First-principles data

GGA-PBEsol run on monoclinic ordered In0.6Ga0.4P(100) surface (space group C2), 4.5 Å thick finished: specific surface energy = 1.1 J m-2